Simulation summary

wurtzite MgTe [P63mc]
functional: GGA-PBEsol
minimum optical phonon frequency ω_min at the Γ point (imaginary modes negative): 36.29 cm⁻¹

tetragonal MnSi2 (manganese disilicide) [P4/mmm, #123]
functional: GGA-PBEsol
incompressibility: 177 GPa

SrCaNI [R-3m]
functional: GGA-PBEsol
elastic constant C33: 91.88 GPa
elastic constant C44: 27.29 GPa
Voigt-Reuss-Hill Poisson ratio ν_VRH: 0.248
isotropic aggregate VP: 4.453 km s⁻¹
aggregate shear-wave velocity VS: 2.578 km s⁻¹
θD from elastic constants: 295.0 K

monoclinic SiC (silicon carbide) [Cm, #8]
functional: r²SCAN
calculated density: 2.946 g/cm³
mean nearest-neighbor separation: 1.773 Å
cell length a: 9.015 Å
unit cell dimension b: 3.021 Å
lattice parameter c: 9.975 Å
conventional unit-cell parameter β: 93.20 °
experiment: SiC (6H, P63mc): density = 3.211 g/cm³ (300 K)

orthorhombic AuClS2 [C2221, #20], +1% axial strain along [100] at fixed cross-section
functional: r2SCAN+D3(BJ)
remark: doubtful
direction-averaged hole mass mh (harmonic mean): 0.830 m_0

monoclinic Ag2MgMnO4 [P2/m, #10], (001) biaxial strain, ε = -0.75%
functional: HSE
cell volume per atom: 11.7 Å³/atom

rhombohedral Co3FePd3 [R3m, #160]
functional: GGA-PBEsol
calculated density: 10.42 g/cm³
mean nearest-neighbor separation: 2.550 Å
cell length a: 2.634 Å
lattice parameter c: 43.91 Å
mean distance d_avg of the 12 nearest atoms from the Pd site: 2.624 Å

cubic F6NNaRb2 [Fm-3m, #225]
functional: SCAN+rVV10
remark: doubtful
direction-averaged hole mass mh (harmonic mean): 6.771 m_0

rhombohedral BaSnO3 (barium stannate) [R-3m, #166]
functional: rigid-ion Morse (force field)
elastic constant C44: 29.40 GPa
Voigt-Reuss-Hill Poisson ratio ν_VRH: 0.304
isotropic aggregate VP: 4.913 km s⁻¹
aggregate shear-wave velocity VS: 2.607 km s⁻¹
θD from elastic constants: 347.5 K
experiment: BaSnO3 (Pm-3m): Debye temperature = 522 K (ceramic, from elastic constants, 95% dense, ultrasonic pulse-echo); BaSnO3 (cubic perovskite, Pm-3m): transverse speed of sound = 3333 m/s; BaSnO3 (cubic, Pm-3m): Poisson's ratio = 0.22 (ceramic), longitudinal speed of sound = 6373 m/s (ceramic, ultrasonic pulse-echo)

tetragonal PSiTi [P4/nmm, #129], +1.5% axial strain in the [110] direction
functional: GGA-PBEsol
cell volume per atom: 14.5 Å³/atom

Hf4N [Cmce]
functional: GGA-PBEsol
cell volume per atom: 18.0 Å³/atom

tetragonal CuFSSr [P4/nmm, #129], -3.6% axial strain along [001] at fixed cross-section
functional: r²SCAN
electron band mass: 0.37 m_0